Computed values

[r2SCAN molecular dynamics] amorphous Si₃N₄ with NH₂ and NH (rearranged configuration), one impact of a neutral 25 eV Ar atom, incident along the normal, on a line that passes 1.12 Å from N 4.2 Å below the top and 0.41 Å from Si 5.2 Å below the top, slab at 0 K (remark: the total energy wasn't well conserved; one trajectory, not a mean; a learned potential made the glass): greatest recoil energy of any of the slab's Si atoms = 1.58 eV, greatest recoil energy of any of the slab's N atoms = 5.10 eV, greatest recoil energy of any of the slab's H atoms = 0.24 eV